{"formula": "Pb4Cu(SO4)2(OH)6", "sg": "P-1", "xc": "r2SCAN+U", "number of electrons in occupied 6s states per Pb atom": 1.9, "band center ε_6s − E_VBM of occupied Pb states [eV]": -5.05, "number of electrons in occupied 6p states per Pb atom": 0.9, "band center ε_6p − E_VBM of occupied Pb states [eV]": -3.03, "number of electrons in occupied 3d states per Cu atom": 9.2, "band center ε_3d − E_VBM of occupied Cu states [eV]": -2.95}
{"formula": "SrCaSn₄", "sg": "F-43m", "xc": "r²SCAN", "ω_p [eV]": 3.12, "rms electron group velocity at E_F [×10⁵ m/s]": 7.28, "λ × ρ_0 [×10⁻¹⁶ Ω m²]": 41.0}
{"formula": "Mn₄Co₃Pt", "sg": "Pmmm", "xc": "r²SCAN", "imaginary part of the interband dielectric function at 0.5 eV": 47, "imaginary part of the interband dielectric function at 0.75 eV": 25, "imaginary part of the interband dielectric function at 1 eV": 19, "imaginary part of the interband dielectric function at 1.25 eV": 17, "imaginary part of the interband dielectric function at 1.5 eV": 13, "imaginary part of the interband dielectric function at 2 eV": 15}
{"formula": "La₆GeSe₅", "sg": "C2/m", "xc": "HSE06", "calculated bandgap [eV]": 0.00}
{"formula": "Ti₆AuGa", "sg": "Pm-3", "xc": "r²SCAN", "number of electrons in occupied 3d states per Ti atom": 3.0, "occupied Ti 3d band centre relative to E_F [eV]": -1.13, "number of electrons in occupied 5d states per Au atom": 9.4, "occupied Au 5d band centre relative to E_F [eV]": -5.57, "number of electrons in occupied 4s states per Ga atom": 1.2, "occupied Ga 4s band centre relative to E_F [eV]": -6.92}
{"formula": "Tb3Ga5O12", "sg": "Ia-3d", "xc": "r²SCAN", "number of electrons in occupied 5d states per Tb atom": 1.1, "band center ε_5d − E_VBM of occupied Tb states [eV]": -2.34, "number of electrons in occupied 4s states per Ga atom": 0.5, "band center ε_4s − E_VBM of occupied Ga states [eV]": -5.14, "number of electrons in occupied 4p states per Ga atom": 0.8, "band center ε_4p − E_VBM of occupied Ga states [eV]": -2.97}
{"formula": "Zn2Ga3", "sg": "P-3m1", "xc": "r²SCAN", "resistivity–mean free path product along the worst axis [×10⁻¹⁶ Ω m²]": 8.65}
{"formula": "C₁₄H₁₂Co₃N₂O₁₂", "sg": "P-1", "xc": "r2SCAN+rVV10", "separation of the two highest valence bands in the VBM spin channel [eV]": 0.00, "depth of the opposite-spin valence-band top below the VBM [eV]": 0.07}
{"formula": "CdMn2SnCl8", "sg": "P2/m", "xc": "r2SCAN+U+rVV10", "calculated minimum direct band gap [eV]": 3.17, "calculated band-gap energy (incl. SOC) [eV]": 3.01}
{"formula": "Na₃BiNp₂Se₆", "sg": "C2/m", "xc": "r2SCAN+rVV10", "magnetic moment [μ_B/atom]": 0.00}
{"formula": "UBN", "sg": "Cmcm", "xc": "r²SCAN", "d_NN(B–N) [Å]": 1.51, "d_NN(U–N) [Å]": 2.36}
{"formula": "BaAlGeF", "sg": "P4/nmm", "xc": "r²SCAN", "absolute value of the nuclear quadrupole coupling constant of aluminum [MHz]": 1.02, "highest pure quadrupole resonance frequency of aluminum [MHz]": 0.305, "V_zz(Ge) [×10²¹ V/m²]": -3.06, "EFG asymmetry (Ge)": 0.00, "absolute value of the nuclear quadrupole coupling constant of germanium [MHz]": 14.5, "highest pure quadrupole resonance frequency of germanium [MHz]": 2.42}